{"formula": "the reaction 2 Ni(Me-amd)2(g) + 1/2 Si2H6(g) → Ni2Si(s) + 4 CH3CHNCH3(g) + 4 HCN(g) + 7/2 H2(g)", "case": "Me-amd: N,N'-dimethylacetamidinate", "xc": "CCSD(T) with measured sublimation enthalpies and rev-vdW-DF2's formation energy of the solid", "ΔH_rxn(298 K) [eV]": 2.38}